First-principles data

compound  symmetry  system  theory  remark  result
Au5 Mn1  Pmmn  +2.4% (100) biaxial strain  PBEsol  -  magnetization M 0.71 μB per atom
Ag2ReCl6  Fm-3m  -  GW (G₀W₀@r2SCAN)  -  calculated electronic band gap 1.96 eV
Co8 Mo1 Nb2 Ta1  P3m1  -  r2SCAN  -  electronic DOS in a window of about ±0.4 eV centered on the Fermi energy 1.119 states/eV per atom; near-EF spin polarization -26.00 %; Voigt–Reuss–Hill shear modulus 68.23 GPa; aggregate Young's modulus Y (VRH) 184.9 GPa; C11 317.5 GPa; C12 180.6 GPa
Bi2 Mn3 O2 Sr2  I4/mmm  moments aligned ferromagnetically  SOGGA11  -  calculated electronic band gap 0.00 eV
Mo1 Nb6 Pd1  Fmmm  -  vdW-DF3-opt2  -  electronic DOS in a window of about ±0.4 eV centered on the Fermi energy 0.885 states/eV per atom
W2FePt9  P4/mmm  -  r2SCAN-L  doubtful  atomic volume 15.5 Å³ per atom
Mo2 Se5 Te3 V1 W1  Pm  1.5 GPa  rev-vdW-DF2  -  atomic volume 21.6 Å³ per atom
Cd1 F6 Rb2 Zn1  Fm-3m  -  MN12-SX  -  calculated electronic band gap 5.52 eV
Ba2 Cd1 F2 Se2  P-4m2  -  mBJ  -  calculated smallest direct gap 3.171 eV
Cd1 Mg1 Te2  P-4m2  -  MACE-MPA-0 (machine-learned potential)  -  bulk modulus B 33 GPa
Mg3 Ti5  Cmmm  -  PET-MAD-S 1.6 (machine-learned potential)  -  enthalpy of formation 0.21 eV per atom
Au2 Pb1 S4 Si1  I222  -  rSCAN  doubtful: it includes the strain energy of another functional's geometry  enthalpy of formation -0.45 eV per atom
C4H12Si  Pnma  at 8 GPa  rVV10  -  calculated electronic band gap 6.34 eV
Ba1 Nb1 O6 Sc1 Sr1  R3  -  HSE06  -  average electron effective mass 0.66 m_0
Co2NiSn  P4/mmm  -  PBEsol  -  a-axis lattice constant 3.662 angstrom; lattice constant c 3.699 angstrom; density 9.883 g/cc; nearest-neighbor distance averaged over all atoms 2.590 angstrom
C₆H₂Br₂N₂O  P2₁2₁2₁  -  LDA  doubtful  mh* (harmonic average over directions) 6.843 m_0
Cd4 Se2 Sn1 Te3  Imm2  -  r2SCAN  -  electronic DOS in a window of about ±0.2 eV centered on the Fermi energy 0.157 states/eV per atom
C₁₁H₁₇NS₃  P1  -  rVV10  -  calculated electronic band gap 2.84 eV
Se1 V2  P4/nmm  -  r2SCAN+D3(BJ)  -  atomic volume 15.5 Å³ per atom
Ga1 In1 S1 Te1  Ima2  3 GPa  HSE06  -  calculated smallest direct gap 0.529 eV
Ba1 Fe1 H1 O2  P4/mmm  ↑↑ spin arrangement  PBEsol  -  atomic volume 11.5 Å³ per atom
Mo8 Nb2 Ta1  C2/m  -  HSE06  -  atomic volume 16.0 Å³ per atom
Al3 In1 P2 Sb2  Cmm2  -  SG4  -  atomic volume 25.5 Å³ per atom
Mg2 O8 Ru3  C2/m  -  PBEsol  doubtful  a-axis lattice constant 10.69 angstrom; lattice constant c 4.962 angstrom; ∠(a, c) of the conventional cell 109.3 deg